Calculated properties

The recoil ejection of MoF2 from the surface of initially bare Mo(110), then modified (added F: 4.8 per nm²) (kick along the outward normal to the group MoF2 as a whole with ligands that it shared with its neighbours, which has 10 Mo-Mo and 4 F-Mo bonds to the surface and whose Mo lies 1.37 Å below the highest atom, 0.84 nm² cell at 0 K, one trajectory after a recoil of 10.04 eV) was studied in r²SCAN molecular dynamics, where its rise of the MoF2 (at 14.84 fs) equals 0.540 Å, its rise of the MoF2 (at 30.23 fs) equals 1.03 Å, its rise of the MoF2 (at 50.04 fs) equals 1.55 Å, its rise of the MoF2 (at 69.48 fs) equals 2.00 Å, its rise of the MoF2 (at 95.64 fs) equals 2.52 Å and its rise of the MoF2 (at 125.06 fs) equals 3.00 Å.